First-principles data

Compound & Symmetry & Theory & Optical absorption per unit volume of a small spherical particle in water between 400 and 700 nm [μm²/μm³] & Optical absorption per unit volume of a small spherical particle in water between 700 and 1350 nm [μm²/μm³] \\
\hline
Cu$_{3}$CoS$_{4}$ & #121 & DFT (r2SCAN) & 45 & 13 \\
MnRh$_{3}$Zn$_{3}$ & #166 & DFT (r2SCAN) & 15 & 6.0 \\
Zn$_{2}$In$_{2}$F$_{7}$ & #12 & DFT (r2SCAN) & 3.6 & 15 \\
Y2Zn5Sn & Cmcm & DFT (r2SCAN) & 14 & 5.0 \\